Calculated properties

Within DFT-PBEsol, Al3 Sr2 Zn1 (Cm) is found to have a net magnetic moment of 0.00 μB/atom.
Within DFT-r2SCAN, LiScS2 (R-3m) is found to have a net magnetic moment of 0.00 μB/atom.
Ga3 Sc10 Te3 (P-62m) was studied in r2SCAN+rVV10, where its net magnetic moment equals 0.00 μB/atom.
Pt3 Sb2 (Ibam) was studied in optB86b-vdW, where its net magnetic moment equals 0.00 μB/atom.
Within DFT-r2SCAN, spinel MgV₂O₄ is found to have a net magnetic moment of 0.00 μB/atom.
Within DFT-r2SCAN, MgAl2O4 (R3m) is found to have a net magnetic moment of 0.00 μB/atom.
Ga7Pb2 (P-31m) was studied in DFT-r2SCAN, where its net magnetic moment equals 0.00 μB/atom.
Experimentally, MnCr2O4 (Fd-3m) has a saturation moment per atom of 0.171 μB (spinel, net moment below Curie temperature, conical spiral structure). Within r2SCAN+U, manganochromite (MnCr₂O₄) is found to have a net magnetic moment of 0.14 μB/atom.
Within DFT-HSE06, SrIn2As2 (P63/mmc) is found to have a net magnetic moment of 0.00 μB/atom.
Within DFT-r2SCAN, Ge1 Rh3 Y2 (R-3m) is found to have a net magnetic moment of 0.00 μB/atom.
Within r2SCAN+U, Ca3 Ge3 Ni2 O12 (C2/c) is found to have a net magnetic moment of 0.10 μB/atom.
Within HSEsol, wurtzite ZnS (P63mc) is found to have a net magnetic moment of 0.00 μB/atom.